First-principles data

Calculations on a V_O–2H complex near the Al₂O₃/In₀.₅Ga₀.₅As(110) interface (within the amorphous Al₂O₃ network, 0.3 Å beyond interface 1, where the upper (110) surface of In₀.₅Ga₀.₅As joins it) with HSE06 (remark: one site in one model; one charge is only metastable; includes a wider rearrangement of the stack; this method missed its lab check) yield a transition level above valence band of In0.5Ga0.5As (+2/+1) of 2.08 eV.